We ran r2SCAN on PbFCl-type HoSF and found that its static relative permittivity is 15.3.
When GeSb4Te6S in P-3m1 is calculated with r2SCAN and r2SCAN+rVV10, the static relative permittivity is 339.0.
We ran r2SCAN on SrAu₂S₄O₁₆ in Fddd and found that its static relative permittivity is 5.6.
When NiBaN₃ in C2/m is calculated with r2SCAN, the static relative permittivity is 11.5.
When Ag3PSe4 in P-43n is calculated with r2SCAN (remark: has imaginary modes), the static relative permittivity is 13.2.
We ran r2SCAN and r2SCAN+rVV10 on Ga₂ZnTe₃S in P1 and found that its static relative permittivity is 11.2.
We ran r2SCAN on half-Heusler CoNbGe and found that its static relative permittivity is 31.9.
We ran r2SCAN on rubidium tetrafluoroaurate (RbAuF₄) in I4/mcm and found that its static relative permittivity is 4.2.